Calculated properties

PET-OMat-S (machine-learned potential) predicts that cubic Ag1 Sc1 in #221 (with the lattice vectors of LaAg) (remark: without LO-TO splitting) has a top optical phonon of 44 cm⁻¹.